Simulation summary

Ge$_{3}$TeSe$_{8}$ (space group R$\bar{3}$m), cell parameters taken from Sn$_{3}$TeSe$_{8}$
functional: DFT-HSE06
density of states within about 0.4 eV of the Fermi energy: 0.153 states/eV per atom

Sn$_{7}$Pb (space group P$\bar{4}$3m)
functional: DFT-PBEsol
density of states within about 0.4 eV of the Fermi energy: 0.122 states/eV per atom
G$_{Hill}$: 19.92 GPa
Young's modulus E in the Hill approximation: 51.17 GPa
highest Γ-point phonon frequency of the simulation cell: 177.6 1/cm
mixing energy relative to Sn and Pb in the Fd$\bar{3}$m structure: 11.38 meV/atom
Poisson's ratio (Hill): 0.284

Nb$_{2}$Au$_{3}$ (space group Fmmm)
functional: HISS
density of states within about 0.4 eV of the Fermi energy: 0.526 states/eV per atom

NaAgFeBr4 (space group P2/m)
functional: WC
density of states within about 0.4 eV of the Fermi energy: 0.447 states/eV per atom
spin polarisation in the vicinity of the Fermi level: -99.97 %
maximum local spin moment: 3.383 Bohr magnetons